Computed values

Formula	Space group	Case	Theory	Remark	Surface energy [J/m2]
(010) triclinic Au₂GeBi₂ surface	P1̄, No. 2	d_slab = 18.0 Å	vdW-DF3-opt1	doubtful: it includes the strain energy of another functional's geometry	0.7
Cu2SiSe4	I-42m	(101) surface, 4.7 Å film	HSE06 hybrid DFT	doubtful: it includes the strain energy of another functional's geometry	0.2
SrCuO4	P-1	(001) surface, 18.4 Å film	DFT (PBEsol)	-	0.6
(100) orthorhombic MoPt₂ surface	Immm, No. 71	d_slab = 9.6 Å	HSEsol+SOC	doubtful: it includes the strain energy of another functional's geometry	2.7